Simulation summary

| Formula | Symmetry | Theory | Lowest optical-branch frequency at the BZ center (negative for an imaginary mode) [cm-1] |
|---|---|---|---|
| CuTa5 | C2/m, monoclinic | DFT-PBEsol | 51.16 |